BF3 on a Si(100)-(2×1) slab whose dimers each hold one NH2 and one H, with all NH2 on the same side of the row, adsorbed without dissociation, 0.85/nm² by rev-vdW-DF2//r2SCAN+rVV10 (remark: not checked against measurements) => adsorption energy E_ads (negative = exothermic) -1.32 eV
monoclinic (P21/c) Hf0.5Zr0.5O2 with Gd on 6.25% of the cation sites, Ge on 3.12% of the cation sites and compensating vacancies on 1.56% of the O sites, stress-free, one quasi-random Zr15Hf14Gd2GeO63 cell by LDA (remark: not checked against measurements) => pseudocubic short-axis length 5.102 Å, bpc (apc ≤ bpc ≤ cpc) 5.171 Å, longest pseudocubic lattice constant 5.247 Å
beta-zirconium monosilicide by PBEsol (remark: not checked against measurements) => ballistic-limit conductance per cross-sectional area, current crossing the (001) plane 0.353 ×10¹⁵ S/m², ballistic-limit conductance per cross-sectional area, current crossing the (100) plane 0.315 ×10¹⁵ S/m², ballistic-limit conductance per cross-sectional area, current crossing the (010) plane 0.310 ×10¹⁵ S/m², ballistic-limit conductance per cross-sectional area, current crossing the (110) plane 0.321 ×10¹⁵ S/m², ballistic-limit conductance per cross-sectional area, current crossing the (101) plane 0.310 ×10¹⁵ S/m², ballistic-limit conductance per cross-sectional area, current crossing the (011) plane 0.356 ×10¹⁵ S/m²
second intermediate in the aqueous cleavage of the Ge-O bond of Ge(OH)3-OGe(OH)3 (a cluster model of GeO2) by H2O2 (keeping its O-O bond), 3 further explicit waters, etchant at 1 mol/L, associative path; at this point: adduct by B3LYP-D4/C-PCM => Ge(central)–O(leaving) bond length 2.016 Å
reaction H2* + F* → HF* + H* on Al/Ir-terminated IrAl(110) by harmonic transition-state theory on rev-vdW-DF2 (remark: this method missed its lab check on barriers; only an estimate, as no saddle converged) => log10 of the forward rate coefficient in s⁻¹ per surface site at 200 °C, for unit coverages of the reactants 10.4, log10 of the forward rate coefficient in s⁻¹ per surface site at 300 °C, for unit coverages of the reactants 10.5, log10 of the forward rate coefficient in s⁻¹ per surface site at 400 °C, for unit coverages of the reactants 10.5, log10(k_rev/s⁻¹) at 300 °C, per site at unit coverages 11.2
isolated neutral Al–Ar diatomic system, μ < 0 if Ar is δ−, lowest-energy electronic solution found by scalar-relativistic r2SCAN => permanent dipole moment (PDM) at R = 0.9 Å 5.14 D, permanent dipole moment (PDM) at R = 1 Å 5.26 D, permanent dipole moment (PDM) at R = 1.1 Å 5.35 D, permanent dipole moment (PDM) at R = 1.2 Å 5.41 D, permanent dipole moment (PDM) at R = 1.3 Å 5.42 D, permanent dipole moment (PDM) at R = 1.4 Å 5.38 D
a-InZnO (In:Zn = 1:1), O atom (bonded to 3 In; 2.83 Å from the defect) at interstitial H (charge -1; as a hydroxyl; nearest metals Zn at 2.4 Å, Zn at 2.5 Å, In at 2.5 Å, In at 2.6 Å and In at 2.7 Å) by HSE06 on r2SCAN geometries (remark: such values missed their lab check; a learned potential made the glass; it may ionize in a larger cell; metals trap two of the electrons, and in HSE06 such forms are almost never as stable as charge +1; includes a lasting rearrangement of the glass) => oxygen-17 quadrupolar coupling C_Q 4.89 MHz
a free-standing (011) film of 8 cation layers cut from monoclinic (P21/c) Hf0.5Zr0.5O2, Hf and Zr in alternate planes, with 3 H2O taken up on each face per 38 Å² cell by r2SCAN+rVV10 (remark: not checked against measurements; sensitive to the arrangement of H) => mean cation–O bond length for 3-coordinate O on the lower-vacuum-level side 2.08 Å, ⟨q_Bader⟩ of O bound to 3 cations at the lower-E_vac surface -1.30 e, average cation–OH bond length for OH coordinated to 1 cation on the lower-vacuum-level face 2.10 Å, mean QTAIM charge of OH bonded to 1 cation at the surface with the lower vacuum energy level -0.70 e, average cation–OH bond length for OH coordinated to 2 cations on the lower-vacuum-level face 2.15 Å, average Bader charge of OH bridging 2 cations on the termination with the lower vacuum level -0.69 e